First-principles data

Calculations on rutile F2Ni in #136 with DFT (PBEsol) yield a unit-cell parameter a of 4.637 Å, a unit-cell parameter c of 3.043 Å, a mass per unit volume of 4.908 g/cm3, an average distance from each atom to its closest neighbor of 1.984 Å, a minimum first-shell coordination distance d_min of Ni of 1.984 Å and a maximum first-shell bond length around nickel of 1.998 Å. Experimentally, it has a = 4.651, c = 3.084 Å (tetragonal) and a density of 4.72 g/cm³ (pycnometry in benzene).

With PBE+D3(BJ), we obtain for I2MoN2W in #187 (under 5 GPa pressure) a unit-cell parameter a of 3.097 Å, a unit-cell parameter c of 11.00 Å, a mass per unit volume of 10.20 g/cm3, an average distance from each atom to its closest neighbor of 2.433 Å and an average nearest-neighbor distance at the 13-coordinate I site of 2.996 Å.

With r2SCAN meta-GGA, we obtain for InGa2Sb2As in P3m1 (at 6 GPa) a unit-cell parameter a of 4.208 Å, a unit-cell parameter c of 10.30 Å, a mass per unit volume of 6.025 g/cm3 and an average distance from each atom to its closest neighbor of 2.515 Å.

With r2SCAN meta-GGA, we obtain for C3GePb3Sn in #25 (ε_[100] = -0.75%, uniaxial) a unit-cell parameter a of 3.759 Å, a cell length b of 7.931 Å, a unit-cell parameter c of 5.538 Å, a mass per unit volume of 8.537 g/cm3, an average distance from each atom to its closest neighbor of 2.329 Å and a minimum first-shell coordination distance d_min of Sn of 2.236 Å.

With DFT (PBEsol), we obtain for Zn3HgSe4 (zinc mercury selenide) in #6 a unit-cell parameter a of 6.687 Å, a cell length b of 4.055 Å, a unit-cell parameter c of 7.059 Å, a mass per unit volume of 6.183 g/cm3, an average distance from each atom to its closest neighbor of 2.464 Å and a cell angle beta (conventional cell) of 90.05 degrees.

Calculations on WMo3O12 (tungsten molybdenum oxide) in #6 (biaxial ε∥ = +1.5%, (001) plane) with rVV10 yield a unit-cell parameter a of 3.965 Å, a cell length b of 3.787 Å, a unit-cell parameter c of 13.85 Å, a mass per unit volume of 5.301 g/cm3, an average distance from each atom to its closest neighbor of 1.788 Å and a minimum first-shell coordination distance d_min of W of 1.712 Å.

With DFT (PBEsol), we obtain for CaMgTe2 (calcium magnesium telluride) in #156 (biaxial ε∥ = +3.6%, (0001) plane) a unit-cell parameter a of 4.910 Å, a unit-cell parameter c of 7.391 Å, a mass per unit volume of 3.440 g/cm3, an average distance from each atom to its closest neighbor of 2.860 Å, a minimum first-shell coordination distance d_min of Mg of 2.779 Å and a maximum first-shell bond length around magnesium of 2.908 Å.

With DFT (PBE), we obtain for hexagonal GeO2 a unit-cell parameter a of 5.088 Å, a unit-cell parameter c of 5.766 Å, a mass per unit volume of 4.032 g/cm3, an average distance from each atom to its closest neighbor of 1.766 Å, a minimum first-shell coordination distance d_min of O of 1.766 Å and a maximum first-shell bond length around oxygen of 1.771 Å. Experiment gives GeO2 (P3221) a = 4.99, c = 5.65 Å (α, quartz type (C8)) and a density of 4.28 g/cm³ (hexagonal quartz-like).

Calculations on fcc Ni (ferromagnetic) with DFT (PBE) yield a unit-cell parameter a of 3.518 Å, a mass per unit volume of 8.950 g/cm3 and an average distance from each atom to its closest neighbor of 2.488 Å. In the lab, Ni (fc cubic, Fm-3m) shows a density of 8.91 g/cm³ (293 K). In the lab, Ni (fcc, Fm-3m) shows a = 3.52 Å (298 K).

With rVV10, we obtain for P2PbSi in #160 (under 2 GPa pressure) a unit-cell parameter a of 3.757 Å, a unit-cell parameter c of 24.82 Å, a mass per unit volume of 4.881 g/cm3, an average distance from each atom to its closest neighbor of 2.356 Å, a minimum first-shell coordination distance d_min of Si of 2.205 Å and a maximum first-shell bond length around silicon of 2.362 Å.

With DFT (PBEsol), we obtain for Nb3ZrO8 (niobium zirconium oxide) in #121 (biaxial ε∥ = -1.5%, (110) plane) a unit-cell parameter a of 4.969 Å, a unit-cell parameter c of 9.965 Å, a mass per unit volume of 6.723 g/cm3, an average distance from each atom to its closest neighbor of 2.141 Å, a minimum first-shell coordination distance d_min of Nb of 2.135 Å and a maximum first-shell bond length around niobium of 2.143 Å.

Calculations on C2SiTi in #160 (biaxial ε∥ = +0.75%, (0001) plane) with DFT (PBEsol) yield a unit-cell parameter a of 3.193 Å, a unit-cell parameter c of 15.93 Å, a mass per unit volume of 3.541 g/cm3, an average distance from each atom to its closest neighbor of 1.932 Å, a minimum first-shell coordination distance d_min of Si of 1.901 Å and a maximum first-shell bond length around silicon of 1.931 Å.